DFT results

- Cu$_4$ZrTe$_4$ (space group No. 121), at the lattice parameters of Cu$_4$TiTe$_4$: r²SCAN lowest optical phonon at the zone centre (negative if imaginary) 60.95 cm⁻¹
- Ti$_2$Ge$_5$C$_7$ (space group No. 160): r²SCAN (remark: without LO-TO splitting) highest zone-center phonon 776 cm-1
- LiMgH$_3$ (space group No. 161), shear strain of +2.25% between the [11-20] and [1-100] directions: r2SCAN+D3(BJ) lowest optical phonon at the zone centre (negative if imaginary) 209.9 cm⁻¹, mean electronic relative permittivity 3.630, long-wavelength refractive index (mean over directions) 1.905
- CdAlAsS (space group R3m): WC theoretical smallest direct gap 1.327 eV
- ScIrCoIn (space group F-43m): GGA-PBEsol density of states within about 0.2 eV of the Fermi level 0.391 states/eV per atom, mean Fermi velocity 3.004 10⁵ m/s
- Ca3InN (space group Pm-3m): SevenNet-l3i5 (machine-learned potential) (remark: without LO-TO splitting) highest zone-center phonon 272 cm-1
- TaV$_2$MoO$_6$ (space group No. 146), pressurized to 5 GPa: optB88-vdW+U (remark: doubtful) largest spin moment on one atom 2.519 μB
- VCo (space group Pm-3m): TM magnetic moment 1.0 μB/atom
- MgAl$_2$S$_4$ (space group No. 111): GGA-PBEsol mean electronic relative permittivity 4.697, long-wavelength refractive index (mean over directions) 2.167, birefringence (extraordinary less ordinary index) -0.080
- Pt$_3$AuAl$_8$ (space group No. 221): PET-MAD-S 1.6 (machine-learned potential) shear modulus (Hill average) 34.04 GPa, Young's modulus (Hill average) 92.92 GPa, highest zone-centre vibration of the computed cell 319.2 cm⁻¹, energy of mixing from AuAl2 and PtAl2 in the Fm-3m structure -3.002 meV/atom, Poisson's ratio (Hill average) 0.365, longitudinal speed of sound in a polycrystal 4.492 km/s
- ScAgCuCd (space group No. 216): BEEF-vdW volume 19 Å³/atom
- FeIr3Al2 (space group P-3m1): MACE-MPA-0 (machine-learned potential) volume 14 Å³/atom